Compound & Symmetry & Case & Functional & Result \\
\hline
Nb$_3$MnS$_6$ & P6$_3$22 & cadmium incorporated on the manganese sublattice, on 1 of 4 sublattice sites & PBEsol+DMFT & largest lasting moment of a d shell in the paramagnet 4.254 μB; largest instantaneous moment of a d shell 4.323 μB \\
CaPd$_3$Ti$_4$O$_{12}$ & Im-3 & tantalum incorporated on the titanium sublattice, on 1 of 8 sublattice sites & hybrid DFT (HSE06) & computed widest gap near the Fermi level 2.041 eV; computed gap between filled and empty levels 0.000 eV \\